Computed values

| Formula | System | Theory | Remark | ΔE of ligand uptake [eV] |
|---|---|---|---|---|
| α-Al2O3(0001) slab with a fluorinated surface holding 10.2 F per nm² | reaction Al* + F* + CH4(g) → Al(CH3)* + HF(g) at a top Al atom (originally bonded to 3 F and 3 O), in a rebuilt form of the surface, 1.37 nm² cell | RPBE//r2SCAN+rVV10 | not checked against measurements; a state may be metastable; the surface has many rebuilt forms, and lower ones may exist | 1.71 |
| chlorinated m-HfO2(-111) with 9.2 Cl/nm² | reaction Hf(acnac)* + Cl* + Hacnac(g) → Hf(acnac)2* + HCl(g) (acnac = 4-iminopent-2-en-2-olate) at a top Hf atom (originally bonded to 4 O and 3 Cl), 1.31 nm² cell | rev-vdW-DF2//r2SCAN+rVV10 | not checked against measurements; includes the strain of a crowded layer; may include a rearrangement of the surface | -0.12 |
| fluorinated monoclinic ZrO2(-111), with 18.0 F per nm² | reaction Zr* + F* + Zn(C2H5)2(g) → Zr(C2H5)* + ZnF(C2H5)(g) at a top Zr atom (originally bonded to 6 F; already out on the surface, 6.4 Å from its lattice site), in a rebuilt form of the surface, 1.33 nm² cell | RPBE//r2SCAN+rVV10 | not checked against measurements; includes a rearrangement of the surface; the surface has many rebuilt forms, and lower ones may exist; the surface is metastable, as it has a lower form | 3.19 |
| CaF2(111) surface | reaction Ca* + F* + H(Me2amd)(g) → Ca(Me2amd)* + HF(g) (Me2amd = N,N'-dimethylacetamidinate) at a top Ca atom (originally bonded to 7 F), 1.52 nm² cell | r2SCAN+rVV10 | not checked against measurements | 1.32 |
| InF3(01-12) surface | reaction In(OiPr)* + F* + iPrOH(g) → In(OiPr)2* + HF(g) at a top In atom (originally bonded to 6 F), 1.17 nm² cell | HSE06-D3(BJ)//r2SCAN+rVV10 | not checked against measurements; a state may be metastable | 0.25 |
| (100) crystal face of the δ form of ZnCl2 | reaction Zn* + PEt3(g) → Zn(PEt3)* at a top Zn atom (originally bonded to 4 Cl), 1.82 nm² cell | RPBE//r2SCAN+rVV10 | not checked against measurements | -0.13 |
| LaCl3(10-10) surface | reaction La(OCH3)2* + Cl* + CH3OH(g) → La(OCH3)3* + HCl(g) at a top La atom (originally bonded to 8 Cl), 1.96 nm² cell | RPBE//r2SCAN+rVV10 | not checked against measurements; a state may be metastable | 0.78 |
| β-ZrF4(100) with one added ZrF4 unit | reaction Zr(OH)3* + F* + H2O(g) → Zr(OH)4* + HF(g) at the added Zr atom (originally bonded to 6 F), 1.54 nm² cell | rev-vdW-DF2//r2SCAN+rVV10 | not checked against measurements | 0.30 |
| fluorinated bixbyite Y2O3(111), with 3.1 F per nm² | reaction Y* + F* + SiI4(g) → YI* + SiFI3(g) at a top Y atom (originally bonded to 3 O and 3 F), 1.94 nm² cell | HSE06-D3(BJ)//r2SCAN+rVV10 | not checked against measurements; a state may be metastable | -0.62 |
| GaN(0001), with three Cl for every four top Ga atoms | reaction Ga* + Cl* + C2H6(g) → Ga(C2H5)* + HCl(g) at a top Ga atom (originally bonded to 3 N and 2 Cl), 1.05 nm² cell | rev-vdW-DF2//r2SCAN+rVV10 | not checked against measurements; the polar slab has an unscreened field | 1.44 |
| CuCl(110) surface | reaction Cu* + N2H4(g) → Cu(N2H4)* at a top Cu atom (originally bonded to 3 Cl), 1.60 nm² cell | rev-vdW-DF2//r2SCAN+rVV10 | not checked against measurements; the whole slab distorted, so it may not be the real surface | -0.94 |
| bare CoO(100) | reaction CoCl2* + PMe3(g) → CoCl2(PMe3)* at a top Co atom (originally bonded to 5 O), 1.42 nm² cell | RPBE//r2SCAN+rVV10 | not checked against measurements; includes a rearrangement of the surface | -0.45 |
| hexacoordinate site on the (100) face of ScF3 | reaction Sc* + PMe3(g) → Sc(PMe3)* at a top Sc atom (originally bonded to 6 F), 1.62 nm² cell | ωB97M-V//r2SCAN+rVV10 | not checked against measurements; a state may be metastable | -1.19 |
| fluorinated rutile SnO2(110) surface with F coverage of 9.3 nm⁻² | reaction Sn* + TMEDA(g) → Sn(TMEDA)* (TMEDA = tetramethylethylenediamine) at a top Sn atom (originally bonded to 5 O and 1 F), 1.29 nm² cell | r2SCAN+rVV10 | not checked against measurements; a state may be metastable; its electronic state is in doubt; sensitive to the slab's thickness | -0.21 |
| HfF4(100) surface | reaction Hf(tfac)* + F* + Htfac(g) → Hf(tfac)2* + HF(g) (tfac = trifluoroacetylacetonate) at a top Hf atom (originally bonded to 6 F), 1.52 nm² cell | RPBE//r2SCAN+rVV10 | not checked against measurements; a state may be metastable | 1.09 |
| clean MgO(100) | reaction MgCl2(CH3CN)* + CH3CN(g) → MgCl2(CH3CN)2* at a top Mg atom (originally bonded to 5 O), 1.41 nm² cell | r2SCAN+rVV10 | not checked against measurements; a state may be metastable | -0.70 |
| sixfold-coordinated site on the α-AlF3 (01-12) surface | reaction Al(HCOO)2* + F* + HCOOH(g) → Al(HCOO)3* + HF(g) at a top Al atom (originally bonded to 6 F), 1.92 nm² cell | RPBE//r2SCAN+rVV10 | not checked against measurements; a state may be metastable | 0.88 |
| MnCl2(10-14) | reaction Mn(OH)* + Cl* + H2O(g) → Mn(OH)2* + HCl(g) at a top Mn atom (originally bonded to 5 Cl), 1.58 nm² cell | HSE06-D3(BJ)//r2SCAN+rVV10 | not checked against measurements | 0.61 |
| (010) YF3 with one additional YF3 unit | reaction Y* + F* + SiCl4(g) → YCl* + SiFCl3(g) at the added Y atom (originally bonded to 6 F), 1.66 nm² cell | rev-vdW-DF2//r2SCAN+rVV10 | not checked against measurements | -0.37 |
| β-PbF2(111) | reaction PbI* + F* + SiI4(g) → PbI2* + SiFI3(g) at a top Pb atom (originally bonded to 7 F), 1.35 nm² cell | RPBE//r2SCAN+rVV10 | not checked against measurements; may include a rearrangement of the surface | -0.82 |
| HfF4(100) | reaction Hf(SCH3)3* + F* + CH3SH(g) → Hf(SCH3)4* + HF(g) at a top Hf atom (originally bonded to 6 F), 1.52 nm² cell | HSE06-D3(BJ)//r2SCAN+rVV10 | not checked against measurements; a state may be metastable | 0.95 |
| FeCl2(10-14) surface | reaction Fe(CO)* + CO(g) → Fe(CO)2* at a top Fe atom (originally bonded to 5 Cl), 1.50 nm² cell | r2SCAN+rVV10 | not checked against measurements; another spin state is close in energy | -0.10 |
| HfOF2 (amorphous) | reaction Hf(acac)* + F* + Sn(acac)2(g) → Hf(acac)2* + SnF(acac)(g) at a top Hf atom (originally bonded to 6 F), 1.39 nm² cell | rev-vdW-DF2//r2SCAN+rVV10 | not checked against measurements; a state may be metastable; one site of one small amorphous model | -0.40 |
| MgCl2(10-14) surface | reaction Mg(tfac)* + Cl* + Htfac(g) → Mg(tfac)2* + HCl(g) (tfac = trifluoroacetylacetonate) at a top Mg atom (originally bonded to 5 Cl), 1.56 nm² cell | RPBE//r2SCAN+rVV10 | not checked against measurements | 0.73 |